Compound, Theory, Distance to the nearest Pt atom (at its lowest site) [Å], Height above the clean surface's outermost atom (at its lowest site) [Å], Bader charge (at its lowest site) [e], Magnitude of its Hirshfeld spin moment (at its lowest site) [μB], Energy in the hcp hollow less that in the fcc hollow [eV]
isolated copper adatom on the (111) surface of platinum subjected to 1.5% tensile biaxial strain, PBEsol, 2.46, 1.78, 0.33, 0.00, 0.072